OsRhAl$_{2}$(110) surface in Fm$\bar{3}$m, no. 225, 16.9-Å-thick slab by PBE (remark: doubtful: it includes the strain energy of another functional's geometry) → surface energy γ 2.28 J m⁻²
CrB-type CaSi(001) surface, 5.8-Å-thick slab by optB88-vdW (remark: doubtful: it includes the strain energy of another functional's geometry) → surface energy γ 1.05 J m⁻²
K2Au3 in Immm, (100) surface, 7.3 Å film by PBE (remark: doubtful: it includes the strain energy of another functional's geometry) → surface energy γ 0.37 J m⁻²
TaMo5 in Cmmm, (010) surface, 20.2 Å film by PBE → surface energy γ 2.85 J m⁻²
Y$_{2}$ScGaN$_{4}$(010) surface in Cm, no. 8, 8.1-Å-thick slab by MACE-MPA-0 (machine-learned potential) → surface energy γ 1.87 J m⁻²
GaAlAs2 in Pmn21, (100) surface, 8.0 Å film by SCAN (remark: doubtful: it includes the strain energy of another functional's geometry) → surface energy γ 0.79 J m⁻²
CdZnSSe(11$\bar{2}$0) surface in R3m, no. 160, 8.0-Å-thick slab by PBE+D3(BJ) (remark: doubtful: it includes the strain energy of another functional's geometry) → surface energy γ 0.50 J m⁻²
TiTaRu2 in Fm-3m, (110) surface, 8.8 Å film by LDA (VWN) (remark: doubtful: it includes the strain energy of another functional's geometry) → surface energy γ 2.61 J m⁻²
Fe2Co3Al in P4/mmm, (110) surface, 6.1 Å film by PET-OMat-S (machine-learned potential) → surface energy γ 2.22 J m⁻²
MgSnN$_{2}$(11$\bar{2}$0) surface in P$\bar{6}$m2, no. 187, 7.5-Å-thick slab by PET-OMAD-S (machine-learned potential) → surface energy γ 1.14 J m⁻²
Ta$_{2}$Si(101) surface in I4/mcm, no. 140, 9.7-Å-thick slab by PBE (remark: doubtful: it includes the strain energy of another functional's geometry) → surface energy γ 2.62 J m⁻²
CrB-type NiB(001) surface, 5.9-Å-thick slab by PBEsol → surface energy γ 2.83 J m⁻²